Calculations on the (001) surface plane of Sc₃As₂S (Immm, #71) (d_slab = 11.3 Å) with DFT-PBEsol yield a WF of 4.17 eV. With optB88-vdW, we obtain for a neutral Se monovacancy (site 1 of 9) in Pt₅SSe₉ (P3m1, #156) (45-atom supercell) a near-Fermi-level density of states (DOS, window half-width ≈ 0.4 eV) of 0.258 states/eV per atom. With DFT-PBEsol, we obtain for the (112̄0) surface plane of lutetium bismuth oxide LuBiO₃ (R3c, #161) (d_slab = 8.8 Å) a computed E_gap of 2.15 eV. Calculations on a substitutional P impurity at the Se site in Pb₄SSeTe₂ (R3̄m, #166) (site fraction 1/4) with r²SCAN+rVV10 yield an energy of substitution of 1.89 eV.